[r²SCAN] Pa2O5 in Cmmm: E_f = -3.77 eV/atom
[GGA-PBE] Zr2GaB2 in P-6m2: E_f = -0.79 eV/atom